Calculated properties

Crystal	Symmetry	System	Functional	Result
Ca3Al2N4	P21/c	-	r2SCAN with independent particles and HSE06's gap, at 589 nm	birefringence at 589 nm (if below the direct band gap) 0.053; n at 589 nm (for ħω < direct Eg) 2.29
Cs₂LiPS₄	Fddd, #70	-	DFT (r2SCAN)	ρ 2.88 g/cm³; formation energy with respect to competing phases -38 meV atom⁻¹; E_coh 3.48 eV per atom
Nb₉S	Amm2, #38	-	DFT (r2SCAN)	average volume per atom 17.6 Å3/atom
KSn2As2	P63/mmc	-	r2SCAN+rVV10	formation energy from the elements -0.37 eV per atom
tetragonal barium cyanamide	-	start: r²SCAN	G₀W₀@r2SCAN	minimum direct band gap Eg (G0W0 on r2SCAN) 4.92 eV; difference between the direct and fundamental band gaps (G0W0 from r2SCAN) 0.26 eV
LiAgO	P-6m2	-	DFT (r2SCAN)	average volume per atom 12.8 Å3/atom
LiGa2	Imma	-	DFT (PBEsol)	average volume per atom 16.8 Å3/atom
CsLuHg₄	P6/mmm, #191	-	DFT (r2SCAN)	net magnetic moment μ 0.00 μB per atom